Computed values

compound & system & method & result \\
\hline
pyridine adsorbed on Mo(110), with half a layer of O in threefold hollows (2×1) & coverage 0.89 × 10¹⁴ cm⁻², molecular state & r²SCAN+rVV10 & shortest N_ads–Mo_surf bond distance 2.34 Å; largest adsorption-induced change in C-N bond length 0.020 Å; maximum adsorption-induced C–C bond length change -0.011 Å \\
NHN* on the Mo/N-terminated β-Mo$_2$N(001) surface & - & rev-vdW-DF2 & smallest bond length between N of the adsorbate and Mo of the surface 2.05 Å; N–N bond distance in the adsorbate 1.41 Å; length of the N–H bond in the adsorbed state 1.03 Å \\